DFT results

Compound  Symmetry  Functional  Result
Ni2La2Te5  C2, No. 5  r2SCAN+rVV10  mean atomic volume 27.6 Å³ per atom
GaCo4  R-3m, No. 166  r²SCAN  K_0 183 GPa